hexagonal La2O3, shear strain of +5.4% between the [11-20] and [1-100] directions by DFT (PBEsol) => energy relative to the unstrained structure 6.246 meV per atom, shear stress σs 2.322 GPa
Ti2FeCo2 in Immm, +2% uniaxial strain along [001] by EAM (force field) => energy relative to the unstrained structure 2.515 meV per atom, uniaxial stress (+ tensile, − compressive) 2.845 GPa
ZnSe, shear strain of +3.6% between the [110] and [001] directions by WC => energy relative to the unstrained structure 2.967 meV per atom, shear stress σs 1.182 GPa
LaOsAl4 in No. 51, ε_biax = -1.2% in the (010) plane by BEEF-vdW (remark: doubtful) => energy relative to the unstrained structure 2.859 meV per atom
NbRuFeIn in F-43m, +1.5% biaxial strain in the (001) plane by LAK => energy relative to the unstrained structure 7.011 meV per atom, mean in-plane stress σ∥ (positive = tensile) 4.769 GPa
NbCo2 in No. 194, -4.5% (10-10) biaxial strain, out-of-plane dimension fixed by PET-OMat-S (machine-learned potential) => energy relative to the unstrained structure 91.04 meV per atom, mean in-plane stress σ∥ (positive = tensile) -29.18 GPa
NaLaTi2O6 in No. 123, uniaxial [110] strain of +1.6% by DFT (PBEsol) => energy relative to the unstrained structure 2.323 meV per atom, uniaxial stress (+ tensile, − compressive) 4.067 GPa
PdInF6 in P-1, +2.4% uniaxial strain along [100], other dimensions held by DFT (PBEsol) => energy relative to the unstrained structure 0.083 meV per atom, uniaxial stress (+ tensile, − compressive) 0.774 GPa
K3AsP2 in No. 15, uniaxial strain ∥ [100]: +1.6%, transverse dimensions constant by PET-MAD-S 1.6 (machine-learned potential) => energy relative to the unstrained structure 0.766 meV per atom, uniaxial stress (+ tensile, − compressive) 0.449 GPa
TiCl2 in No. 42, ε_biax = +0.5% in the (010) plane by r²SCAN+rVV10 => energy relative to the unstrained structure 0.384 meV per atom, mean in-plane stress σ∥ (positive = tensile) 0.869 GPa
Al2NbVO8 in No. 51, +2.4% (001) biaxial strain, out-of-plane dimension fixed by PET-MAD-S 1.6 (machine-learned potential) => energy relative to the unstrained structure 16.06 meV per atom, mean in-plane stress σ∥ (positive = tensile) 8.878 GPa
ScF3 in Pm-3m, -2% uniaxial strain along [110] by DFT (PBEsol) => energy relative to the unstrained structure 1.451 meV per atom, uniaxial stress (+ tensile, − compressive) -1.266 GPa
YRuIr in Imma, -2.4% biaxial strain in the (001) plane by PET-MAD-S 1.6 (machine-learned potential) => energy relative to the unstrained structure 13.41 meV per atom, mean in-plane stress σ∥ (positive = tensile) -5.358 GPa
La4SnSe3 in No. 139, uniaxial strain ∥ [110]: -2.25%, transverse dimensions constant by PET-OMat-S (machine-learned potential) => energy relative to the unstrained structure 4.883 meV per atom, uniaxial stress (+ tensile, − compressive) -2.340 GPa
S in No. 154, uniaxial [0001] strain of +1% by rev-vdW-DF2 (remark: doubtful: it relaxed to a cell whose proportions differ from the given one's by over 8%) => energy relative to the unstrained structure 0.901 meV per atom, uniaxial stress (+ tensile, − compressive) 1.215 GPa
L10 CoPt in No. 123, ε_biax = -2.25% in the (001) plane by DFT (PBEsol) (remark: doubtful) => energy relative to the unstrained structure 18.20 meV per atom
Cd3Hg2ZnTe6 in No. 8, +3% (001) biaxial strain, out-of-plane dimension fixed by Stillinger-Weber (force field) => energy relative to the unstrained structure 18.21 meV per atom, mean in-plane stress σ∥ (positive = tensile) 2.818 GPa
Cd5Zn2Se3Te4 in No. 160, shear strain of +3.38% between the [1-100] and [11-20] directions by Stillinger-Weber (force field) => energy relative to the unstrained structure 2.631 meV per atom, shear stress σs 0.840 GPa
ordered PbS0.5Te0.5 in No. 160, ε_biax = -1% in the (0001) plane by DFT (PBEsol) => energy relative to the unstrained structure 1.371 meV per atom, mean in-plane stress σ∥ (positive = tensile) -0.736 GPa
InGa3Al2N6 in No. 21, ε_biax = -1% in the (001) plane by PET-OMAD-S (machine-learned potential) => energy relative to the unstrained structure 1.753 meV per atom, mean in-plane stress σ∥ (positive = tensile) -2.423 GPa
Ti2PtNiSi2 in No. 160, uniaxial [11-20] strain of -1.2% by SCAN+rVV10 => energy relative to the unstrained structure 1.596 meV per atom, uniaxial stress (+ tensile, − compressive) -2.897 GPa
ordered CdS0.5Se0.25Te0.25 in No. 156, uniaxial strain ∥ [0001]: -3%, transverse dimensions constant by DFT (PBEsol) => energy relative to the unstrained structure 6.966 meV per atom, uniaxial stress (+ tensile, − compressive) -2.525 GPa
ordered Mg0.5Zn0.25Hg0.25Se in No. 8, uniaxial strain ∥ [100]: +2%, transverse dimensions constant by MACE-MPA-0 (machine-learned potential) => energy relative to the unstrained structure 2.700 meV per atom, uniaxial stress (+ tensile, − compressive) 1.571 GPa
GeSi2 in No. 164, ε_biax = -2.4% in the (0001) plane by SevenNet-0 (machine-learned potential) => energy relative to the unstrained structure 11.70 meV per atom, mean in-plane stress σ∥ (positive = tensile) -3.724 GPa